HSE06 run on orthorhombic perovskite CaCoO3 (space group Pnma) finished: largest absolute integrated magnetization in any Co atomic sphere = 2.35 μB, largest absolute integrated magnetization in any O atomic sphere = 0.15 μB
HSE06 run on RbK2Mn2F7 (space group I4/mmm) finished: largest absolute integrated magnetization in any Mn atomic sphere = 4.23 μB